Task: estimate the PBEsol on r2SCAN geometries result for substitutional bismuth in cubic niobium (Im-3m, cubic) (remark: not checked against measurements).
Answer: solution energy of Bi relative to bulk Bi -0.05 eV

Q: What does RPBE on r2SCAN geometries give for an extra Re atom in amorphous Ta2N (relaxed from the largest voids, mean over sites) (remark: not checked against measurements; a learned potential made the glass)?
A: The solution energy relative to bulk Re is 0.71 eV.